First-principles data

1. Zn4MnTe4Se (space group I-4, #82): r²SCAN+rVV10 shear modulus G 22.1 GPa, modulus of elasticity 58.1 GPa, transverse contraction ratio 0.32, calculated density 5.48 g/cm^3, bulk modulus under hydrostatic loading 52.6 GPa, universal anisotropy index (5G_V/G_R + K_V/K_R − 6) 0.71
2. RhTi2Se4 (space group C2/m): r2SCAN shear modulus G 48.7 GPa, modulus of elasticity 124 GPa, transverse contraction ratio 0.27, calculated density 6.40 g/cm^3, bulk modulus under hydrostatic loading 91.0 GPa, universal anisotropy index (5G_V/G_R + K_V/K_R − 6) 0.26